First-principles data

We ran HSE06 + transition-state theory with r2SCAN prefactors on an O vacancy in amorphous InGaZnO4 (cooled at 270 K/ps) (mean over samples) (remark: a learned potential made the glass; not checked against measurements) and found that its activation energy of the defect's diffusivity (charge +2, 100 to 400 °C) is 1.45 eV.